DFT-r2SCAN predicts that Ba3MgHf6Ta2O21 (space group P63/mcm) has a calculated bandgap energy of 4.2 eV. r²SCAN+rVV10 gives hexagonal Bi₅Nd₃Sc (space group #193) a shear elastic modulus of 30 GPa and an elastic modulus of 77 GPa.